{"formula": "HfSnSe2Te2", "sg": "C2/m, monoclinic", "xc": "rev-vdW-DF2", "minimum optical phonon frequency ω_min at the Γ point (imaginary modes negative) [1/cm]": 34.11}
{"formula": "ordered CdGe0.5Si0.5As2", "sg": "I-4, tetragonal", "xc": "DFT (PBEsol)", "minimum optical phonon frequency ω_min at the Γ point (imaginary modes negative) [1/cm]": 43.04, "orientation-averaged phonon thermal conductivity at 300 K [W/(m K)]": 6.309, "in-plane (⊥ c) lattice thermal conductivity at 300 K [W/(m K)]": 6.524, "c-axis lattice thermal conductivity at 300 K [W/(m K)]": 5.880, "directionally averaged lattice thermal conductivity at 300 K without isotope scattering [W/(m K)]": 6.388}
{"formula": "ordered CdS0.4Se0.4Te0.2", "sg": "R3m, rhombohedral", "xc": "r2SCAN meta-GGA", "minimum optical phonon frequency ω_min at the Γ point (imaginary modes negative) [1/cm]": 38.25}
{"formula": "C15 LaCo2", "sg": "Fd-3m, cubic", "xc": "r2SCAN meta-GGA", "minimum optical phonon frequency ω_min at the Γ point (imaginary modes negative) [1/cm]": 97.72}